Calculations on Zr<sub>5</sub>TiPt<sub>4</sub>Ni<sub>2</sub> (Pm) with HSE (remark: doubtful: it includes the strain energy of another functional's geometry) yield an energy of mixing from Ti3Pt2Ni and Zr3Pt2Ni in the P21/m structure of 8.808 meV/atom.